amorphous Si87Mg13 oxide was studied in r2SCAN (remark: a learned potential made the glass), where its static k value equals 4.40.
Within r2SCAN, melt-quenched amorphous 80ZnO–20WO3 (mol%) (remark: a learned potential made the glass) is found to have a static k value of 13.1.
Within r2SCAN, amorphous Sn58Mg30Zn12 oxide (remark: a learned potential made the glass) is found to have a static k value of 13.6.
melt-quenched amorphous 43.4In2O3–26.5HfO2–26.5ZnO–3.7Ga2O3 (mol%) was studied in r2SCAN+rVV10 (remark: a learned potential made the glass), where its mass per unit volume equals 7.298 g cm⁻³, its Young's modulus E equals 124 GPa, its mean coordination of the cations equals 5.58, its average bond length d_avg equals 2.123 Å and its formation energy E_f equals -2.18 eV atom⁻¹.
Within r2SCAN with HSE06's shift, melt-quenched amorphous Sb5Se82S13 (remark: a learned potential made the glass) is found to have an optical constant n at 1550 nm of 2.628.
Within r2SCAN, a-Co71B17Mo12 (remark: a learned potential made the glass) is found to have a mass per unit volume of 8.690 g cm⁻³, an average coordination number Z of 12.2, an average bond length d_avg of 2.465 Å and a formation energy E_f of 0.0928 eV atom⁻¹.
melt-quenched amorphous As31Ge18Te41.8Se9.2 was studied in r2SCAN+D3 (remark: a learned potential made the glass), where its energy of formation equals 0.0490 eV atom⁻¹.
Within r2SCAN+rVV10, a-SiBON (24.5 at.% Si, 16.3 at.% B, 30.8 at.% O and 28.4 at.% N) (remark: a learned potential made the glass) is found to have a mass per unit volume of 2.432 g cm⁻³, a Young's modulus E of 122 GPa, a mean coordination of the cations of 3.58, an average bond length d_avg of 1.600 Å and a formation energy E_f of -1.84 eV atom⁻¹.
Within r2SCAN with HSE06's shift, melt-quenched amorphous Si14Te53Se33 (remark: a learned potential made the glass) is found to have an optical constant n at 1550 nm of 3.493.
amorphous Ge35Te44Se21 was studied in r2SCAN+rVV10 (remark: a learned potential made the glass), where its mass per unit volume equals 5.066 g cm⁻³, its Young's modulus E equals 21.5 GPa, its average coordination number Z equals 2.73, its average bond length d_avg equals 2.574 Å and its formation energy E_f equals -0.0283 eV atom⁻¹.
amorphous Sb30Ge15Te55 was studied in r2SCAN with HSE06's shift (remark: a learned potential made the glass), where its optical constant n at 1550 nm equals 5.066.
Within r2SCAN with HSE06's shift, melt-quenched amorphous 85.1SiO2–14.9Na2O (mol%) (remark: a learned potential made the glass) is found to have a theoretical Tauc gap of 6.30 eV and an optical constant n at 633 nm of 1.482.
a-Fe68B16Si16 was studied in r2SCAN (remark: a learned potential made the glass), where its mass per unit volume equals 6.823 g cm⁻³, its average coordination number Z equals 12.0, its average bond length d_avg equals 2.477 Å and its formation energy E_f equals -0.0638 eV atom⁻¹.
Within r2SCAN, melt-quenched amorphous Al0.63Si0.21Y0.11Hf0.05O0.992N0.425 (remark: a learned potential made the glass) is found to have a static k value of 9.69.
amorphous As23S40Se37 was studied in r2SCAN+rVV10 (remark: a learned potential made the glass), where its mass per unit volume equals 3.480 g cm⁻³, its Young's modulus E equals 12.4 GPa, its average coordination number Z equals 2.22, its average bond length d_avg equals 2.295 Å and its formation energy E_f equals 0.0232 eV atom⁻¹.
Within r2SCAN, amorphous Ge38In5Se57 (remark: a learned potential made the glass) is found to have a static k value of 16.8.
a-Co51Fe28B21 was studied in r2SCAN (remark: a learned potential made the glass), where its mass per unit volume equals 7.956 g cm⁻³, its average coordination number Z equals 12.2, its average bond length d_avg equals 2.431 Å and its formation energy E_f equals 0.00558 eV atom⁻¹.
amorphous Ge48Sn13Te23Se16 was studied in r2SCAN+rVV10 (remark: a learned potential made the glass), where its mass per unit volume equals 5.445 g cm⁻³, its Young's modulus E equals 40.3 GPa, its average coordination number Z equals 3.26, its average bond length d_avg equals 2.641 Å and its formation energy E_f equals -0.0208 eV atom⁻¹.
Within r2SCAN with HSE06's shift, melt-quenched amorphous Ge38Te25Se23S14 (remark: a learned potential made the glass; this method failed a lab check: Tauc gap, between like materials) is found to have a theoretical Tauc gap of 0.770 eV.
Within a learned potential, melt-quenched amorphous As24Se56.2Te19.8 is found to have a density (d) of 4.579 g cm⁻³, an atomic density (N) of 31.48 atoms/nm³ and a MCN of 2.267.
Within r2SCAN with HSE06's shift, melt-quenched amorphous 69.1SiO2–24.5BaO–6.4Na2O (mol%) (remark: a learned potential made the glass) is found to have a theoretical Tauc gap of 6.02 eV and an optical constant n at 633 nm of 1.566.
amorphous Hf52Ti48 oxide was studied in r2SCAN+rVV10 (remark: a learned potential made the glass), where its mass per unit volume equals 7.001 g cm⁻³, its Young's modulus E equals 120 GPa, its mean coordination of the cations equals 6.08, its average bond length d_avg equals 2.033 Å and its formation energy E_f equals -3.51 eV atom⁻¹.
melt-quenched amorphous Ge37As22S25Se16 was studied in r2SCAN with HSE06's shift (remark: a learned potential made the glass), where its optical constant n at 1550 nm equals 3.079.
Within r2SCAN, melt-quenched amorphous Y0.47Hf0.37Al0.16O0.932N0.502 (remark: a learned potential made the glass) is found to have a static k value of 20.2.
Within r2SCAN with HSE06's shift, amorphous In20Ge17Te63 (remark: a learned potential made the glass) is found to have an optical constant n at 1550 nm of 4.156.
Within r2SCAN, a-Fe77P16Hf7 (remark: a learned potential made the glass) is found to have a mass per unit volume of 8.004 g cm⁻³, an average coordination number Z of 12.3, an average bond length d_avg of 2.610 Å and a formation energy E_f of -0.139 eV atom⁻¹.
Within r2SCAN, melt-quenched amorphous 51.8In2O3–30Ga2O3–18.2ZnO (mol%) (remark: a learned potential made the glass) is found to have a static k value of 14.1.
a-Ni81Zr19 was studied in r2SCAN (remark: a learned potential made the glass), where its mass per unit volume equals 8.580 g cm⁻³, its average coordination number Z equals 12.1, its average bond length d_avg equals 2.591 Å and its formation energy E_f equals -0.207 eV atom⁻¹.
Within r2SCAN+rVV10, melt-quenched amorphous Si26As14Te48S12 (remark: a learned potential made the glass) is found to have a mass per unit volume of 4.100 g cm⁻³, a Young's modulus E of 16.7 GPa, an average coordination number Z of 2.67, an average bond length d_avg of 2.473 Å and a formation energy E_f of -0.0797 eV atom⁻¹.
melt-quenched amorphous 52.3HfO2–25.6SiO2–19.5TiO2–2.6Al2O3 (mol%) was studied in r2SCAN (remark: a learned potential made the glass), where its static k value equals 14.0.
melt-quenched amorphous As41S37Se22 was studied in r2SCAN with HSE06's shift (remark: a learned potential made the glass; this method failed a lab check: Tauc gap, between like materials), where its theoretical Tauc gap equals 1.85 eV.
melt-quenched amorphous 72.3SiO2–16.9Al2O3–7.2MgO–3.6P2O5 (mol%) was studied in r2SCAN (remark: a learned potential made the glass), where its static k value equals 4.45.